Computed values

formula & symmetry & case & theory & result \\
\hline
Ga$_{7}$AlB$_{16}$ & P6/mmm, hexagonal & - & HSE & N(E) within ~0.4 eV of E$_{F}$ 0.136 states/eV per atom \\
AlCu$_{2}$Pt & I-4m2, tetragonal & neutral Pt vacancy (V$_{\mathrm{Pt}}$), supercell size: 32 atoms & r²SCAN & N(E) within ~0.4 eV of E$_{F}$ 0.332 states/eV per atom \\
Ga$_{2}$Ti$_{3}$Hf & Pmc2$_{1}$, orthorhombic & neutral interstitial Ti (Ti$_{\mathrm{i}}$), supercell size: 24 atoms & HISS & N(E) within ~0.4 eV of E$_{F}$ 0.545 states/eV per atom \\
Zn$_{3}$Cd$_{2}$Mg$_{3}$Se$_{8}$ & Pm, monoclinic & Hg at the Zn position (Hg$_{\mathrm{Zn}}$) (site 2 of 3), 1 of 6 replaced & HSE & theoretical largest energy gap near the Fermi level 2.117 eV; theoretical energy of the lowest unoccupied state relative to the highest occupied state 2.117 eV \\